First-principles data

Task: estimate the r2SCAN meta-GGA result for barium oxalate [No. 2].
Answer: electron effective mass me* at 28° to [10−1] 2.1 m0, electron effective mass me* at 12° to [111] 3.6 m0 and electron effective mass at 15° from the normal to the ac plane 22 m0

Task: estimate the r2SCAN+U result for KFe4(PO4)3 [No. 14].
Answer: electron effective mass along the b axis 14 m0 and electron effective mass along a direction 6° from [100] 18 m0

Q: What does r2SCAN meta-GGA give for CsRb2CaF5 [No. 71]?
A: The c-axis electron effective mass is 0.55 m0, the electron effective mass me* along the a direction is 0.57 m0 and the electron effective mass along the b axis is 0.57 m0.

Q: What does r2SCAN meta-GGA give for SnSiF6 [No. 15]?
A: The electron effective mass me* along the a direction is 0.64 m0, the electron effective mass perpendicular to the ab plane is 1.0 m0 and the electron effective mass along the b axis is 1.1 m0.

Task: estimate the r2SCAN+rVV10 result for CsPuGeTe3 [No. 11].
Answer: electron effective mass along the b axis 0.31 m0, electron effective mass along a direction 6° from [100] 3.1 m0 and electron effective mass along a direction 6° from the reciprocal axis c* 22 m0

Task: estimate the r2SCAN+rVV10 result for Rb3Ag3P2 [No. 166].
Answer: electron effective mass in the ab plane 0.28 m0 and c-axis electron effective mass 1.1 m0

Q: What does r2SCAN+rVV10 give for C3H9Br3P2 [No. 14]?
A: The electron effective mass me* at 18° from c is 1.9 m0, the effective mass of electrons at an angle of 18° to the normal of the (100) plane is 2.4 m0 and the electron effective mass along the b axis is 3.6 m0.

Q: What does r2SCAN meta-GGA give for Tb3CuSnS7 [P63]?
A: The electron effective mass in the ab plane is 1.6 m0 and the c-axis electron effective mass is 0.39 m0.